DFT results

grain boundary diffusion of Sn along the Σ5 (310)[001] symmetric tilt grain boundary in fcc Rh by DFT-PBEsol (remark: the same calculation in r2SCAN missed its lab check) → ΔE_sub of Sn relative to the most stable Sn state there 0.00 eV, relative stability of the Sn_Rh–V_Rh pair (energy above the most stable Sn state there) 0.92 eV, energy of the Sn interstitial/interstitialcy relative to the lowest-energy Sn configuration there 1.03 eV
Si–Ge bond oxidation reaction between Si(OH)3-GeH3 (cluster representation of SiGe) and the aqueous H2O2/HF system, 3 further explicit waters, etchant at 1 mol/L, its parts already together, an alternative to the lowest path found, multistep oxidation by ωB97M-V/SMD//B3LYP-D4 (remark: this method missed its lab check; probably too high, as this functional overestimates saddles with a long O-O bond; ωB97M-V's barriers for Ge and SiGe are far above those from measured etch rates) → activation free energy at 25 °C (largest rise from the reactants or any earlier minimum) 110.3 kJ mol⁻¹